{"formula": "aqueous reaction of HF with SiF3–NHSiH3 (a molecular model of silicon nitride) to cleave the Si–N linkage", "case": "1 further explicit water, etchant at 1 mol/L, associative path", "xc": "r2SCAN-D4/SMD//B3LYP-D4", "remark": "this method missed its lab check; no saddle was found, so a constrained structure stands in for it", "relative Gibbs energy of TS4 (Si-N bond breaking, 25 °C, separated reactants set to zero) [kJ mol⁻¹]": 2.6}
{"formula": "wurtzite aluminum nitride", "case": "hafnium incorporated on the aluminum sublattice paired with a native nitrogen interstitial, in its lowest form at each charge", "xc": "r²SCAN", "remark": "not checked against measurements", "transition level ε(2-/0) measured from the VBM [eV]": 3.76, "∂(ε(0/-2) − E_VBM)/∂P [meV/GPa]": 0, "∂(E_CBM − ε(0/-2))/∂P [meV/GPa]": 42}
{"formula": "zircon (ZrSiO4)", "case": "gold incorporated on the zirconium sublattice", "xc": "r²SCAN", "remark": "the spin is unsure", "on-site magnetic moment of Au in the 0 charge state, integrated over the PAW sphere [μB]": 0.36, "on-site magnetic moment of Au in the -2 charge state, integrated over the PAW sphere [μB]": 0.65}
{"formula": "cubic indium phosphide", "sg": "F-43m, #216", "case": "oxygen on the phosphorus site at the undissociated screw dislocation, Burgers vector 1/2⟨110⟩, line along ⟨110⟩, core structure: glide set, reconstructed with a double period, one defect per 16.7 Å of line", "xc": "r²SCAN", "dNN(O) at the dislocation core, q = +1 [Å]": 2.12, "net atomic charge of O at the dislocation core from Löwdin population analysis, charge state +1 [e]": -0.77, "core-centre distance of the minimum-energy site, charge +1 [Å]": 0.7, "ΔV/V (Voronoi) of its most favorable site in the clean core (q = +1) [%]": -3.9}
{"formula": "Re solute atom at the Σ9 (114) symmetric tilt grain boundary about the [1-10] axis in body-centred cubic W", "case": "one solute atom per 0.85 nm²", "xc": "r²SCAN", "remark": "only its sign was checked against measurements", "Rice-Wang change in cleavage work per impurity atom (negative when embrittling), impurity at its minimum-energy site on either cleaved surface [eV]": 0.34, "work of separation with solute minus that without, per area (solute at the most stable site of either fracture surface) [J m⁻²]": 0.06}
{"formula": "bilayer of GaSe-type In2SSe (S-In-In-Se from the bottom) in AbbA BccB stacking", "case": "sites lettered from the bottom, anions in capitals", "xc": "rev-vdW-DF2", "remark": "not checked against measurements", "VBM relative to the vacuum level above [eV]": -5.854, "CB edge position vs. top vacuum level [eV]": -4.790}
{"formula": "one excess Mg atom in hydrogenated a-SiCN at 21 at.% H", "case": "mean over cells' lowest sites", "xc": "HSE06 on r2SCAN geometries", "remark": "not checked against measurements; the glass is a bond-switching model; the guest binds to a flaw of the glass in some cells; a charge between them is left out, as it didn't stay on the guest", "transition level ε(0/2+) measured from the VBM [eV]": 1.66}
{"formula": "interstitial B at the coincidence interface of tetragonal MoSi2(110) with two sheets of graphene", "case": "one solute atom per 0.71 nm², matched at 4:13 surface cells, rotated by 13.9°, graphene strained by 2.1% and 1.8%", "xc": "rev-vdW-DF2", "remark": "not checked against measurements; an idealized interface, with no sites tried inside the graphene", "E_seg at the most stable site, relative to a bulk MoSi2 interstitial site (negative = bound) [eV]": -1.48}